| compound | symmetry | case | theory | adsorption energy of whole O2 in RPBE [eV] |
|---|---|---|---|---|
| CsRbAg₂PdTe₃ | Cmce, no. 64 | (001) facet | RPBE | -0.47 |
| CoPd₂Pt₂ | P2/m, no. 10 | (001) facet | RPBE | -0.28 |